Simulation summary

Formula	Symmetry	System	Theory	Result
pyrite-type RuO2	-	-	r²SCAN+D3(BJ)-ATM	density of states within about 0.4 eV of the Fermi level 0.507 states/eV per atom
Y2Pd5Ag	I4/mmm, tetragonal	neutral Y_Ag, 32-atom cell	PBEsol	density of states within about 0.4 eV of the Fermi level 0.279 states/eV per atom
TaTi3V6Cu2	R3m, rhombohedral	-	PBEsol	density of states within about 0.4 eV of the Fermi level 1.175 states/eV per atom; energy of mixing from Ti2V3Cu and Ta2V3Cu in the R-3m structure 2.704 meV/atom
VRh3	Pm-3m, cubic	-	WC	density of states within about 0.4 eV of the Fermi level 0.753 states/eV per atom